BaTaReO7 (R-3)
functional: r2SCAN
ΔEf: -2.64 eV/atom

wurtzite AsGa
functional: SCAN
ΔEf: -0.37 eV/atom
lab value: AsGa (F-43m): formation enthalpy = -71 kJ/mol (298 K)